DFT results

r2SCAN+D3(BJ) run on WRh8 (space group I4/mmm), (100) surface, 8.1 Å film finished: theoretical bandgap energy = 0.00 eV
HSE06 run on Ba2IrO6 (space group Fm-3m) finished: theoretical bandgap energy = 0.00 eV
PBEsol+DMFT run on Co2Fe3Pd (space group P4/mmm) finished: theoretical bandgap energy = 0.00 eV
LDA run on HgTe2Zn (space group Pmn2_1) finished: theoretical bandgap energy = 0.00 eV